compound & symmetry & system & functional & remark & calculated energy gap [eV] & experiment \\
\hline
GaAl2P3 & P3m1, no. 156 & - & MS0 & - & 2.11 & - \\
Ga4AlBN6 & R3, no. 146 & uniaxially strained by -2% along [0001] & PBEsol+D3(BJ) & - & 2.84 & - \\
stannite Cu2ZnSiTe4 & - & uniaxially strained by -1.5% along [110] & PBEsol+U & - & 0.33 & unstrained Cu2ZnSiTe4 (tetragonal, I-42m): band gap = 1.47 eV \\
Ag2CdGeTe2Se2 & C2, no. 5 & - & DFT-LDA & doubtful: the gap is so narrow that the bands may be crossed or inverted & 0.04 & - \\
MgCu2S2Se & I-4m2, no. 119 & - & DFT-LDA & - & 0.00 & - \\
Mg3CdO4 & Pmmm & - & r2SCAN-L & - & 2.29 & - \\
Sn2SSe2Te & P3m1 & - & r2SCAN+SOC & - & 0.00 & - \\
stannite-type Cu2ZnGeS4 & - & - & DD-RSH-CAM & - & 2.19 & band gap = 2.25 eV (stannite, 300 K, direct) \\